Calculated properties

Y<sub>2</sub>Al<sub>3</sub>SnSi in No. 8 by PET-OMAD-S (machine-learned potential) (remark: without LO-TO splitting) → ω<sub>max</sub>(Γ) 325 cm-1
ordered Bi<sub>2</sub>S<sub>1.5</sub>Te<sub>1.5</sub> in No. 8 by MACE-MPA-0 (machine-learned potential) (remark: without LO-TO splitting) → ω<sub>max</sub>(Γ) 226 cm-1
FeCoNi<sub>2</sub> in No. 47 by EAM (force field) (remark: without LO-TO splitting) → ω<sub>max</sub>(Γ) 311 cm-1
CoCuSi<sub>2</sub> in No. 26 by SevenNet-0 (machine-learned potential) (remark: doubtful: it relaxed to a cell whose proportions differ from the given one's by over 8%; without LO-TO splitting) → ω<sub>max</sub>(Γ) 371 cm-1
NbMoCN in No. 186 by PET-MAD-S 1.6 (machine-learned potential) (remark: without LO-TO splitting) → ω<sub>max</sub>(Γ) 645 cm-1
Ti<sub>3</sub>MoN<sub>2</sub> in No. 44 by PET-MAD-S 1.6 (machine-learned potential) (remark: without LO-TO splitting) → ω<sub>max</sub>(Γ) 668 cm-1
TaMnIrAl in No. 216 by SevenNet-l3i5 (machine-learned potential) (remark: without LO-TO splitting) → ω<sub>max</sub>(Γ) 248 cm-1
ordered Ta<sub>0.5</sub>Nb<sub>0.5</sub>C in No. 123 by PET-OMAD-S (machine-learned potential) (remark: without LO-TO splitting) → ω<sub>max</sub>(Γ) 606 cm-1
Bi2SSeTe in R3m by SevenNet-l3i5+D3(BJ) (machine-learned potential) (remark: without LO-TO splitting) → ω<sub>max</sub>(Γ) 201 cm-1
MgSb<sub>2</sub> in No. 11 by GGA-PBEsol (remark: without LO-TO splitting) → ω<sub>max</sub>(Γ) 251 cm-1
HfSn<sub>2</sub>S<sub>5</sub>Se in No. 8 by PET-OMAD-S+D3(BJ) (machine-learned potential) (remark: without LO-TO splitting) → ω<sub>max</sub>(Γ) 330 cm-1
RhAsI in No. 156 by PBE+D3(BJ) (remark: without LO-TO splitting) → ω<sub>max</sub>(Γ) 226 cm-1
Ni2Cu3 in C2/m by SevenNet-l3i5 (machine-learned potential) (remark: without LO-TO splitting) → ω<sub>max</sub>(Γ) 260 cm-1
ScTaGaAl in Pmm2 by MACE-MPA-0 (machine-learned potential) (remark: without LO-TO splitting) → ω<sub>max</sub>(Γ) 273 cm-1
ZrTiGeSi3 in C2 by PET-MAD-S 1.6 (machine-learned potential) (remark: without LO-TO splitting) → ω<sub>max</sub>(Γ) 385 cm-1
CdZn<sub>4</sub>S<sub>3</sub>Te<sub>2</sub> in No. 160 by Stillinger-Weber (force field) (remark: without LO-TO splitting) → ω<sub>max</sub>(Γ) 438 cm-1